Calculations on Lu_La (8-fold site) in monoclinic Sn4Pd2La3 (C2/m) (1 out of 12) with vdW-DF2 (remark: doubtful: it includes the strain energy of another functional's geometry) yield a substitutional energy of 1.02 eV.
With WC, we obtain for the (001) surface of SrZn (Pnma) (15.5 Å film) (remark: doubtful: it includes the strain energy of another functional's geometry) a surface energy γ of 0.56 J/m2.
With HSE12s, we obtain for a (001) slab of monoclinic potassium nitrite (KNO2) (P2_1/c) (16.8 Å thick film) a computed energy band gap of 4.87 eV.
Calculations on neutral Te_Sn in tetragonal SnCu2MgTe4 (P-42m) (32-atom supercell) with PBEsol yield a density of states N(E) averaged over approximately E_F ± 0.4 eV of 0.233 states/eV per atom.